First-principles data

Compound; Functional; Remark; E_seg relative to the same defect in bulk CoSi2 (negative = bound) [eV]
diffusion of the Si vacancy along the Σ9 (221)[1-10] symmetric tilt grain boundary in fluorite CoSi2; PBEsol; not checked against measurements; -1.46